Au2Ag3Ba3 (Cmcm, orthorhombic) / DFT-r2SCAN / average volume per atom: 31.0 A^3/atom
(10-11) Ru6Zr5Mg surface (P-3m1, trigonal) / DFT-r2SCAN / surface energy σ: 2.46 J/m²
Sn3Mg5K2 (I4/mmm, tetragonal) / DFT-r2SCAN / bulk modulus K: 25 GPa
SnSrBr4 (C2/m, monoclinic) / DFT-HSE06 / net magnetization: 0.00 μB/atom
PrPdH4 (Cmcm) / Boltzmann equation in r2SCAN / average relative linewidth ⟨Γ/ω⟩ at room temperature from the r2SCAN phonon Boltzmann equation: 9.90 %
(201) Ni2BaF6 surface (Pnma, orthorhombic) / r2SCAN+U / surface energy σ: 0.57 J/m²
ziesite (V2Cu2O7) / r2SCAN+U / net magnetization: 0.00 μB/atom
In6ReO12 (R-3) / DFT-r2SCAN / density ρ: 7.57 g cm⁻³ / energy above the convex hull of competing phases: 43 meV per atom / cohesive energy of the solid: 4.74 eV per atom
Ga3Y2Ge (Pmm2, orthorhombic) / r2SCAN with spin-orbit coupling / average spin splitting at the Fermi level (r2SCAN): 5 meV
Re2W3Hf2 (I4/mmm, tetragonal), spin-orbit: if heavy / the Boltzmann equation for a metal (on r2SCAN's electron-phonon coupling, with PBEsol's spin-orbit correction) / ρ_ph(300 K): 11.93 μΩ-cm / ρ_ph(300 K) along the best-conducting direction (r2SCAN, SOC-corrected where applicable): 9.26 μΩ-cm / resistivity anisotropy ρ_max/ρ_min (r2SCAN, with any spin-orbit correction): 3.05 / conduction-electron mean free path at room temperature calculated with r2SCAN plus any correction for spin-orbit interaction: 15.0 nm / Drude relaxation time at room temperature (r2SCAN, with any spin-orbit correction): 23.5 fs / electrical resistivity of a square nanowire 8 nm wide at room temperature (r2SCAN, with any SOC correction): 22.4 μΩ-cm
Mg2InTaO6 (R3), temperature: 300, mass of: Mg, mass: 137.3 / Boltzmann equation in the hybrid HSE06, with Mg's mass set to 137.3 / ⟨κ_l⟩ (300 K, BTE, HSE06, one element assigned a different mass): 7.71 W m-1 K-1 / lattice thermal conductivity along the most conductive direction at room temperature from the Boltzmann transport equation (HSE06, atomic mass of one element changed): 8.16 W m-1 K-1 / lowest directional κ_L at room temperature from the HSE06 phonon Boltzmann transport equation with one element's mass modified: 7.48 W m-1 K-1 / κ_L,max/κ_L,min at room temperature (HSE06 phonon BTE, mass of one element altered): 1.09 / average isotopically pure lattice thermal conductivity at room temperature (BTE, HSE06, atomic mass of one element changed): 7.84 W m-1 K-1 / mean relative phonon linewidth at room temperature (BTE, HSE06, one element's mass changed): 2.24 %
ZrSnB2O6 (R-3, rhombohedral) / DFT-HSE06 / average volume per atom: 12.2 A^3/atom
BaRu2Ge2 (Fddd), (110) surface / DFT-r2SCAN / surface energy σ: 1.22 J/m²
Sc4In2O9 (P-3c1) / DFT-r2SCAN / max. principal κ_L (300 K, BTE, r2SCAN): 10.00 W m-1 K-1
BaGdPd4Si4 (P4/mmm) / DFT-r2SCAN / largest site-resolved magnetic moment: 7.13 μB / saturation magnetic polarisation J_s: 0.00 T / magnitude of the spin polarization at the Fermi level: 0.00 % / FM stabilisation energy against the most favourable competing order: -7 meV per magnetic atom
Ti3AlN4 (Pm-3m, cubic) / DFT-r2SCAN / ρ_ph(300 K) along the best-conducting direction (r2SCAN, SOC-corrected where applicable): 21.24 μΩ-cm